Computed values

Within GAM, a Ni atom occupying a Co lattice site in InCoSb [F-43m, cubic] (1 in 8) is found to have a ΔE_sub of -0.78 eV.